Rb2K3OsO6 [C2/m] by HSE06 → theoretical band gap 1.44 eV
monoclinic PdBaP [P2_1/c] by HSE06 → theoretical band gap 0.50 eV
SrTcO3 [Pm-3m] by HSE06 → theoretical band gap 2.87 eV
orthorhombic BiPd2Y [Pmmn] by r2SCAN → theoretical band gap 0.00 eV